At the HSE06 hybrid DFT level, GaInBa2O5 in No. 8 shows a calculated band gap of 3.50 eV.